Simulation summary

Compound  Symmetry  System  Functional  Remark  Result
ZnAl2SnN4  I-42m  -  HSE06  -  theoretical least direct gap 2.88 eV; theoretical band gap with spin-orbit coupling 2.87 eV
Al1 C3 Cl5 N1 S2  #2  -  r2SCAN+rVV10  -  bulk modulus 14 GPa
Ga8 Pd16 Tl1 Zr7  #225  -  r2SCAN  -  volume 17 Å³ per atom
Al1 Cu1 Ni1(0001) surface  #164  non-spin-polarized  r2SCAN  -  work function 4.5 eV
Co2 Ir3  #166  -  r2SCAN  -  shear modulus 175 GPa; Young's modulus 440 GPa
cubic LaAlO$_{3}$(110) surface  -  -  band alignment (HSE06, as a correction to r2SCAN)  about 1.5 eV less on a face of like energy; the crystal distorts in a learned potential  barrier for holes from cubic SiC by HSE06 0.85 eV; limiting barrier from cubic SiC by HSE06 at the most stable face 0.85 eV
DyCoCd  Cmcm  (111) surface  r2SCAN  -  work function 3.8 eV
Ga3AlP4  P-43m  (100) surface  the study of adsorption in HSE06+D4 (starting from r2SCAN's structures)  -  adsorption energy of CO by HSE06+D4 -0.27 eV